| Compound | Case | Theory | Remark | ¹⁷O NMR quadrupolar coupling parameter C_Q [MHz] | Asymmetry parameter η of the electric field gradient tensor |
|---|---|---|---|---|---|
| a-InGaZnO₄ at a low density of 5.24 g/cm³ | O atom (bonded to 1 Ga and 2 Zn; to 2 Ga and 1 Zn without the defect; 3.58 Å from the defect) at an O vacancy holding one H (charge -1; as H on metal; the missing O was bonded to 2 Ga and 1 Zn; nearest metals Ga at 1.7 Å, Ga at 1.8 Å, Zn at 3.1 Å, Zn at 3.3 Å and In at 3.4 Å) | r²SCAN | such values missed their lab check; a learned potential made the glass; metals trap two of the electrons, and in HSE06 such forms are almost never as stable as charge +1 | 4.90 | 0.60 |